First-principles data

According to LC-ωPBE, orthoferrite YFeO3 (at the r2SCAN+U geometry) has a theoretical band gap of 8.9 eV. Experimentally, it has a band gap of 2.6 eV (n-type).
According to hybrid DFT (HSE06), cubic Y3Sc2Al3O12 in No. 230 has a theoretical band gap of 6.1 eV. When Y3Sc2Al3O12 (Ia-3d) is measured, the band gap is 6.0 eV (garnet, 298 K).
At the PBE0 level, tetragonal scheelite BiVO4 shows a theoretical band gap of 4.1 eV.
At the B3LYP level, rutile ZnF2 shows a theoretical band gap of 6.2 eV. As measured, it has a band gap of 7.0 eV.